DFT results

At the r²SCAN level, Ba2SeTe (R-3m) shows a bulk elastic modulus of 35 GPa.